DFT results

Task: estimate the optB88-vdW result for Y5BSe4 (I4/m).
Answer: DOS within ~0.4 eV of E_F 0.346 states/eV per atom

Task: estimate the DFT (PBEsol) result for tantalum on the cobalt site (Ta_Co) in hexagonal Co3Si (#194) (1 in 18).
Answer: DOS within ~0.4 eV of E_F 1.226 states/eV per atom

Task: estimate the DFT (PBEsol) result for Sn substituting for Ti in B11 TiAg (P4/nmm) (1 in 16).
Answer: DOS within ~0.4 eV of E_F 0.589 states/eV per atom

Q: What does MS0 give for tetragonal Pd5ZnSe (#123)?
A: The DOS within ~0.4 eV of E_F is 0.344 states/eV per atom.

Task: estimate the mBEEF result for orthorhombic IrPdGe2 (#31).
Answer: DOS within ~0.4 eV of E_F 0.230 states/eV per atom

Task: estimate the HSE03 result for selenium on the tellurium site (Se_Te) (site 1 of 2) in monoclinic Y6PtTe3S2 (#12) (1 in 12).
Answer: DOS within ~0.4 eV of E_F 0.370 states/eV per atom

Task: estimate the r2SCAN meta-GGA result for orthorhombic WPd5Pt3 (#44).
Answer: DOS within ~0.4 eV of E_F 0.798 states/eV per atom and ΔH_mix relative to WPt8 (I4/mmm) and WPd8 (I4/mmm) -28.78 meV atom⁻¹

Q: What does DFT-LDA give for VNiP (P-62m)?
A: The DOS within ~0.4 eV of E_F is 0.943 states/eV per atom.

Q: What does BEEF-vdW give for BaRuPtO6 (P312)?
A: The DOS within ~0.4 eV of E_F is 0.392 states/eV per atom, the spin polarization ratio near the Fermi energy is 55.23 % and the max. atomic spin moment m_s is 1.321 μ_B.

Task: estimate the r2SCAN meta-GGA result for a neutral aluminum-site vacancy (V_Al) in tetragonal NiAl (#141) (36-atom cell).
Answer: DOS within ~0.4 eV of E_F 0.367 states/eV per atom

Task: estimate the DFT (PBEsol) result for hexagonal Sc3Ti3FeBiSb (#174).
Answer: DOS within ~0.4 eV of E_F 1.097 states/eV per atom, spin polarization ratio near the Fermi energy 4.64 %, max. atomic spin moment m_s 0.904 μ_B, E_MAE (easy axis > 0) -0.023 meV atom⁻¹, MAE density (easy axis if positive) -0.185 MJ/m³ and orbital magnetic moment of the most magnetic element 0.022 μ_B

Task: estimate the r²SCAN+SOC result for Y3Zn (P4/mmm).
Answer: DOS within ~0.4 eV of E_F 1.204 states/eV per atom